r2SCAN gives VCrGeC (No. 164) a maximum magnetic moment on an individual atom of 2.01 μ_B, a magnetic polarization J of 0.00 T, a Fermi-level spin polarization magnitude of 0.00 % and an energy by which FM order is favored over the best competing order of -72 meV per magnetic atom.

r2SCAN gives hcp Fe a maximum magnetic moment on an individual atom of 2.87 μ_B, a magnetic polarization J of 2.65 T, a Fermi-level spin polarization magnitude of 74 % and an energy by which FM order is favored over the best competing order of 110 meV per magnetic atom. In the lab, Fe (bcc, Im-3m) shows a saturation magnetisation of 2.14 T (0 K). In the lab, Fe (γ (fcc), Fm-3m) shows an ordered moment of 0.7 μB (for Fe, approximate, metastable γ-Fe at low temperature).